Calculations on randomly distributed substitutional Pd on Rh sites in rhodium (Rh) (space group Fm-3m) (concentration of 25.0 per 100 host sites) with PBEsol yield a typical nearest-neighbour Pd–Pd separation of 2.69 Å, a typical interatomic distance from palladium to the closest rhodium atom of 2.67 Å and a typical nearest-neighbour Rh–Rh separation of 2.64 Å.